beta-N4Si3, Hf_Si-V_N, on the N site with 3 Si neighbours at a mean 1.73 Å, net spin 1 μB at charge +2 and 0 μB at charge +1 | HISS (remark: one charge is never the lowest (negative U); one vibration describes it poorly; such barriers missed their lab check, and real ones can be far lower) | height of the crossing point above the initial-state minimum in the configuration coordinate diagram, hole capture at q = +1 0.16 eV | ΔE_b for h⁺ capture (Marcus), initial charge state +1 0.13 eV
CHF3 adsorbed on bare Al(111), coverage 0.91 per nm², intact | vdW-DF2 (remark: the same calculation in r2SCAN+rVV10 missed its lab check) | adsorption energy E_ads (negative = exothermic) -0.17 eV
beta-CSi, B_C-B_C, 3C polytype, charge -1, spin 1/2, about C2v symmetry, nucleus: B with 4 Si at 1.92 to 1.97 Å, part of the defect and with the most spin, mean of 2 alike | HSE06 | boron-11 quadrupole coupling constant (QCC) 1.47 MHz | η_EFG 0.21 | spin density integrated over the atom's Voronoi cell 0.240 electrons | PAW-sphere s spin population of the atom 0.010 electrons | p contribution to the site's PAW-sphere spin magnetisation 0.140 electrons
amorphous InGaZnO_x (In/Ga/Zn molar ratio 4/2/3), O atom (of those within 4 Å) whose 1s level changes most at an O vacancy (charge 0) | r2SCAN with half a core hole (remark: such values missed their lab check; a learned potential made the glass; some sites may ionize in a larger cell; some sites include a lasting rearrangement of the glass) | ΔE_onset(O K-edge), defect minus pristine at the same atom, mean of 3 sites bonded to 2 In, 1 Ga and 1 Zn -0.20 eV | shift in the O K-edge absorption threshold from that of the same atom with no defect, average of the 4 sites with bonds to 3 indium and 1 zinc atoms -0.40 eV | ΔE_onset(O K-edge), defect minus pristine at the same atom, mean of 4 sites bonded to 1 In, 1 Ga and 1 Zn -0.36 eV | defect-induced shift of the O K-edge XANES centroid for the same atom (mean of 23 sites) -0.12 eV | O K-edge XANES centroid shift vs. the same atom without the defect (min of 23 sites) -0.40 eV | change in centroid energy of an atom's O K-edge absorption on introducing the defect, highest of 23 sites 0.37 eV
monoclinic HfO2 [P2_1/c], Sc_Hf-Cu_i, charge +2, atom: Sc with 7 O at 2.04 to 2.30 Å and 1 Cu at 2.55 Å, part of the defect | r2SCAN | Sc Bader charge q (ground state) 2.08 e
LaCl3 (10-10) surface, ligand transfer Cl* + HCOOH → HCOO* + HCl, which hands HCOO to a top La atom (originally bonded to 8 Cl), 1.96 nm² cell | HSE06-D3(BJ)//r2SCAN+rVV10 (remark: r2SCAN+rVV10 missed its lab check on barriers) | intrinsic activation energy (relative to the adsorbed reactant) 1.40 eV | relative energy of the transition state, with the separated reactants as zero 0.32 eV | backward barrier from the adsorbed product state 0.86 eV
AlN, Ga_Al-N_i, charge +2, spin 1/2, about C1 symmetry, nucleus: Al with 5 N at 1.85 to 2.27 Å, 1.94 Å from the atom with the most spin | r2SCAN on HSE06 geometries (remark: the isotropic part lacks core polarization) | isotropic component of the aluminum-27 hyperfine interaction 4.95 MHz | ²⁷Al anisotropic hyperfine constant b (A∥ = a + 2b) 3.33 MHz
zircon (O4SiZr), N_O, net spin 1 μB at charge 0 and 0 μB at charge -1 | r2SCAN + one-dimensional multiphonon theory with HSE06 coupling (remark: from an extrapolated curve; other routes probably dominate; near or past the s-wave limit, so it only shows fast capture; such values missed their lab check badly, and real capture can be far faster) | direct MPE hole capture cross section at 300 K (initial charge -1) 4.1e-14 cm²
InN (P63mc) with Se on 6.25% of the N sites (2.0×10²¹ cm⁻³), periodic array of neutral dopants, at the undoped r2SCAN lattice, no spin-orbit coupling | LAK on r2SCAN geometries (remark: the same calculation in HSE06 missed its lab check) | theoretical band gap change of the undoped host at the same electron concentration in a jellium background -0.041 eV | increase in the optical gap ΔE_g,opt (undoped host, equal electron density in jellium) 2.250 eV | optical effective mass for the same electron doping modelled by a uniform neutralising background instead of dopants 0.556 m0 | unscreened plasma frequency of the undoped host with the same number of electrons in a jellium background 2.23 eV
shorted capacitor of monoclinic (P21/c) HfO2 (001) between Ta-ended TaN(111) electrodes, 8 cation planes thick, clamped to the polar phase's lattice, twofold axis a along the polar phase's long axis, rock-salt TaN strained to fit the film, abrupt single-domain model | PBEsol on r2SCAN+rVV10 geometries (remark: the same calculation in HSE06 missed its lab check) | n-type Schottky barrier height Φ_Bn (mean of the two interfaces) 0.49 eV | hole barrier height averaged over both interfaces 3.56 eV
Ge-Si bond breaking by NH2O⁻(aq) in SiGe modeled as a GeH(SiH3)2-SiH3 cluster, 3 further explicit waters, etchant at 1 mol/L, direct path with no adduct | LC-ωPBE-D3(BJ)/SMD//B3LYP-D4 (remark: this method missed its lab check; the change with temperature is unreliable; ωB97M-V's barriers for Ge and SiGe are far above those from measured etch rates) | log10(k_Eyring/s⁻¹) per bond at 80 °C with 1 mol/L etchant -10.3
alpha-quartz O2Si, Al_Si-C_Si, in its lowest form at each charge | r2SCAN (remark: not checked against measurements) | charge-state -1 relaxation volume, Fermi level pinned to the valence band edge -15.0 Å³ | ΔV_rel (q = -1, E_F = E_C) -29.9 Å³ | strain derivative of the defect formation energy, dE_f/dε, for biaxial tension in the (001) plane, q = -1, E_F at the VBM 51 meV/% | strain sensitivity of the defect formation energy under [100] uniaxial tensile stress, signed minimum over orientations (q = -1, Fermi level at VBM) -15 meV/% | maximum strain derivative of the defect formation energy over orientations, uniaxial tension along [100], charge state -1, Fermi level at the VBM 52 meV/%